Computed values

Crystal	System	Functional	Remark	Area-normalized OOP electronic polarizability over ε_0 (slope of the potential step ΔV vs. applied field) [Å]
CuInP2S6-type monolayer of CuBiP2S6 in its polar form	upward-polarized state, vertical D/ε0 field applied, sign positive up, ionic positions fixed	DFT-PBEsol	not checked against measurements	5.27
CuInP2S6-type monolayer of CuGaP2S6 in its polar form	upward-polarized state, vertical D/ε0 field applied, sign positive up, ionic positions fixed	DFT-PBEsol	not checked against measurements	5.11
α-In2Se3-type monolayer of Al2Se3 in its polar form	fourfold site at the bottom and sixfold site at the top, vertical D/ε0 field applied, sign positive up, ionic positions fixed	DFT-PBEsol	not checked against measurements	7.99